Computed values

gas-phase reaction LaCp2(nPr) → LaCp2 + nPr | PBE0-D3(BJ) | La-C distance to the leaving ligand in the reactant: 2.491 Å | total Wiberg-Mayer bond order to the leaving ligand: 0.75 | relaxed force constant of the bond that breaks: 115 N/m | Bader charge on the leaving ligand in the reactant: -0.58 e | electronic dissociation energy to unrelaxed fragments: 294 kJ/mol